Computed values

| Formula | Space group | Case | Functional | Remark | Result |
|---|---|---|---|---|---|
| a-SiO<sub>2</sub> slab with a trimethylsilyloxy surface density of 2.1/nm² and a surface OH density of 2.1/nm² | - | etch step (*O)3Si(OSi(CH3)3) + HF(g) + HF(g) → (*O)2SiF(OSi(CH3)3) + *OH + HF(g) (HF breaking the Si-O back bond, with a second HF as the proton's relay), at the Si that starts bonded to O at 1.60, O at 1.60, O at 1.66 and O at 1.66 Å, whose 1.66 Å bond breaks, 1.45 nm² cell | HSE06-D3(BJ)//r²SCAN+rVV10 | r2SCAN+rVV10 missed its lab check on barriers; one patch of a glass that a learned potential made; one site of one small amorphous model; the reference surface relaxed to a lower form | barrier height ΔE‡ above the adsorbed pre-reaction complex 1.01 eV; relative TS energy (separated reactants = 0) 0.10 eV; backward activation energy E<sub>a</sub>,b (adsorbed products as reference) 1.37 eV |
| AlN (aluminum nitride) | - | Os-on-Al substitution (Os<sub>Al</sub>), charge -1, spin 1, about C3v symmetry, nucleus: Al with 4 N at 1.88 to 1.90 Å, 5.42 Å from the atom with the most spin, mean of 3 alike | HSE06 | the isotropic part lacks core polarization | smallest-magnitude principal value of the ²⁷Al hyperfine tensor 1.67 MHz; aluminum-27 A-tensor principal value ranked second by magnitude 1.68 MHz; largest-magnitude principal component of A(²⁷Al) 2.25 MHz |
| ZnO (zinc oxide) | - | P-on-O substitution (P<sub>O</sub>), neutral, 1 unpaired electron | r²SCAN + T-matrix | not checked against measurements; leaves out scattering by the defect's spin or reorientation; the change in the bonds probably reaches beyond the atoms calculated | lowest resonance frequency of phonon scattering from scattering phase shifts, sharp and broad resonances alike 2.3 THz |
| reaction of SiCl(CH<sub>3</sub>)<sub>3</sub> with PH<sub>3</sub> to form CH<sub>3</sub>Si(CH<sub>3</sub>)<sub>2</sub>PH<sub>2</sub> and HCl in the gas phase | - | - | PW6B95-D3(BJ)//ωB97X-D3(BJ) | - | enthalpy change from reactants to products at 298 K 92.2 kJ mol⁻¹ |
| KNbO<sub>3</sub> crystallized in a perovskite lattice | - | (111) film at 0% biaxial strain, space group Cm, pseudocubic axes a ≤ b ≤ c | PBEsol | not checked against measurements; functionals give different space groups | mean polar displacement Δ_Nb along a 0.093 Å; mean polar displacement Δ_Nb along b 0.108 Å; average polar shift of Nb in the c direction 0.107 Å |
| h-boron nitride | P6<sub>3</sub>/mmc | Mg–C defect pair (Mg<sub>B</sub>–C<sub>N</sub>), at the measured lattice, charge +1, spin 1/2, about Cs symmetry, nucleus: N with 3 B at 1.44 to 1.45 Å, 2.45 Å from the atom with the most spin, mean of 2 alike, the higher in isotropic coupling's size of 2 such | r²SCAN on HSE06 geometries | - | e²Qq/h (¹⁴N) 0.23 MHz; atomic spin population (Voronoi partitioning) 0.036 electrons |
| HfO2 | Pca21 | Al on Hf's site next to Al on Hf's site, charge -1, spin 1/2, about C1 symmetry, nucleus: Hf with 7 O at 2.03 to 2.30 Å, 2.2 Å from the atom with the most spin | PBEsol on HSE06 geometries | this charge is never the stable one; the electron may be partly the host's own | atomic spin population (Voronoi partitioning) -0.005 electrons |
| the aqueous conversion of [Ni(NH3)(H2O)5]³⁺ (octahedral, doublet) to [Ni(NH3)(H2O)5]³⁺ (octahedral, quartet) | - | - | LC-ωPBE-D3(BJ)/SMD//B3LYP-D4 with no outer waters | not checked against measurements | ΔG° at 25 °C 73.8 kJ mol⁻¹ |